First-principles data

r²SCAN predicts that S_O in CuLi2O2 (C2/m) (substituted fraction x = 1/12) has a theoretical max. energy gap near E_F of 1.217 eV and a theoretical occupied-unoccupied gap of 0.345 eV. r2SCAN+SOC gives neutral Mg_i in GaCuMg4 (C2/c) (cell size N_atoms = 24) a density of states N(E) averaged over approximately E_F ± 0.4 eV of 0.331 states/eV per atom. rVV10 gives PtSn2V2Se10 (Cm) (remark: doubtful) a total magnetic moment per atom of 0.0 μ_B/atom. MVS predicts that neutral V_Al (5-fold site) in Al3In5Ba2 (P-4m2) (cell size N_atoms = 30) has a density of states N(E) averaged over approximately E_F ± 0.4 eV of 0.308 states/eV per atom. GGA-PBEsol gives neutral v_Cu in Cu2VNbGe4 (P4mm) (cell size N_atoms = 32) a density of states N(E) averaged over approximately E_F ± 0.4 eV of 0.326 states/eV per atom. DFT-LDA gives GeSi4C2 (Cm) a density of states N(E) averaged over approximately E_F ± 0.4 eV of 0.180 states/eV per atom. r²SCAN predicts that Y8MgS4 (I4/m) has a density of states N(E) averaged over approximately E_F ± 0.4 eV of 0.689 states/eV per atom. HSE predicts that Sb_Zn in SnZn4GeO8 (I-4m2) (substituted fraction x = 1/8) has a theoretical max. energy gap near E_F of 1.135 eV and a theoretical occupied-unoccupied gap of 0.000 eV. DFT-LDA gives a neutral H interstitial in Ca2InGaN2 (P4mm) (24-atom cell, from the pure elements) (remark: doubtful: it includes the strain energy of another functional's geometry) a formation energy of -0.6 eV. PET-MAD-S 1.6+D3(BJ) (machine-learned potential) gives SnTi2Hf2S10 (C2/m) a formation energy of -1.5 eV atom⁻¹. r²SCAN gives neutral Pd_i in Pd4Sr3Sb4 (Immm) (cell size N_atoms = 33) a density of states N(E) averaged over approximately E_F ± 0.4 eV of 0.417 states/eV per atom. r²SCAN gives neutral V_As (site 1 of 5) in Ga2InB2As5 (Cm) (cell size N_atoms = 30) a maximum host-atom displacement Δr_max of 0.436 Å. TASK gives AlBSb2 (I-42d) an electron effective mass of 0.27 m0. r2SCAN+D3(BJ) predicts that neutral Te_Sb (site 3 of 3) in Sb3AsTe3 (C2/m) (cell size N_atoms = 42) has a density of states N(E) averaged over approximately E_F ± 0.4 eV of 0.234 states/eV per atom. r²SCAN gives a freestanding sheet of Sn3TaS6Se2 (Pm) (2 layers thick) (remark: doubtful) a WF of 5.4 eV. GGA-PBEsol gives neutral V_Sb (6-fold site) in Pd6BaSb4 (P-6m2) (cell size N_atoms = 33) a density of states N(E) averaged over approximately E_F ± 0.4 eV of 0.487 states/eV per atom. HSE predicts that the (110) surface plane of ZnCuAuRh (F-43m) (t_film = 8.5 Å) has a theoretical band-gap energy of 0.0 eV. HSE gives neutral O_i in CsCl-type PdCa (Pm-3m) (cell size N_atoms = 32) a density of states N(E) averaged over approximately E_F ± 0.4 eV of 0.292 states/eV per atom. r²SCAN predicts that MoW7Nb2Ta2 (P3m1) has an a of 4.534 Å and a cell length c of 11.09 Å. HSE predicts that the (10-10) surface plane of ZnCd5Te6 (P31m) (t_film = 13.6 Å) has a mean nearest-neighbor separation of 2.744 Å, a height difference between the highest and lowest nuclei in the film of 11.99 Å and a shortest interatomic distance of 2.632 Å. r²SCAN predicts that the (110) surface plane of GaCuIrV (F-43m) (t_film = 10.5 Å) (remark: doubtful: the cells may be in different spin or electronic states, so their differences needn't come from the stated change) has a WF of 4.6 eV. r2SCAN+D3(BJ) gives Cl_Se (site 3 of 3) in SbSe (P-3m1) (substituted fraction x = 1/24) an a of 4.091 Å, a cell length c of 23.15 Å, a mean dopant–neighbour distance over the 6 closest atoms of 3.056 Å and a change in average atomic volume of 0.657 %. r²SCAN gives neutral V_Ti (site 2 of 4) in Al6CuTi7 (P2/m) (cell size N_atoms = 28) a density of states N(E) averaged over approximately E_F ± 0.4 eV of 0.855 states/eV per atom. DFT-LDA predicts that a neutral Hf vacancy (site 2 of 2) in Cu4Hf3Sn4 (I-42m) (33-atom cell) has a theoretical occupied-unoccupied gap of 0.000 eV. PET-MAD-S 1.6 (machine-learned potential) predicts that the (10-10) surface plane of Zn2AgAu2Sr (P-3m1) (t_film = 3.9 Å) has a surface energy per unit area of 1.0 J/m^2. r²SCAN predicts that the (001) surface plane of VTi2Ge6 (C222) (t_film = 6.7 Å) has a density of states N(E) averaged over approximately E_F ± 0.2 eV of 0.937 states/eV per atom. r²SCAN predicts that SrCaPd2O6 (Amm2) has an aggregate shear-wave velocity V_S of 3.562 km s⁻¹ and a θ_D from elastic constants of 519.3 K. GGA-PBEsol predicts that AgCo2Ir (R-3m) has an a of 2.656 Å and a cell length c of 51.26 Å. HSE predicts that TaW3Nb (Fmm2) has an average volume per atom of 16 Å^3/atom. GGA-PBEsol gives Zr_Ti in Ti2ScBa3O9 (P-3m1) (substituted fraction x = 1/4) (remark: doubtful) a substitutional energy of -0.6 eV. HSE06+D3(BJ) gives neutral S_Se (site 4 of 7) in Sn2Ge2SSe7 (P3m1) (supercell size: 36 atoms, reference: pure elements) (remark: doubtful: it includes the strain energy of another functional's geometry) a formation energy of -0.2 eV. r2SCAN+SOC predicts that Zn2CuBa (R-3m) (remark: doubtful: it includes the strain energy of another functional's geometry) has a formation energy of -0.2 eV atom⁻¹.